* Na2CdSnCl6 [R3], neutral Cl interstitial, 40-atom cell, from the pure elements: hybrid DFT (HSE06) (remark: doubtful: it includes the strain energy of another functional's geometry) formation energy 1.2 eV
* In3S4 [P-1], neutral point defect B_i, in the indium-rich limit, using a cell of 35 atoms: PET-MAD-S 1.6 (machine-learned potential) formation energy 1.3 eV
* Y4Rh3Au [P4/mmm], neutral point defect V_Y (14-fold site), 32-atom simulation cell, with respect to the elemental phases: PET-MAD-S 1.6 (machine-learned potential) formation energy 3.2 eV
* W2MoN3 [P-6m2], neutral point defect V_Mo, 24-atom simulation cell, with respect to the elemental phases: PET-MAD-S 1.6 (machine-learned potential) formation energy -1.8 eV
* Ga3Al5N7As [Cm], neutral point defect V_N (site 1 of 7), 32-atom simulation cell, with respect to the elemental phases: DFT (PBEsol) formation energy 4.9 eV
* W3Si5C8 [Pm], neutral point defect V_C (site 6 of 8), 64-atom simulation cell, with respect to the elemental phases: PET-OMAD-S (machine-learned potential) formation energy 2.2 eV
* Sr3P2 [P-3m1], neutral point defect H_i, in the phosphorus-rich limit, using a cell of 30 atoms: hybrid DFT (HSE06) (remark: doubtful: it includes the strain energy of another functional's geometry) formation energy 1.1 eV
* TiIrPt2 [P4/mmm], neutral point defect Ti_Pt, 32-atom simulation cell, with respect to the elemental phases: DFT (PBEsol) formation energy -0.3 eV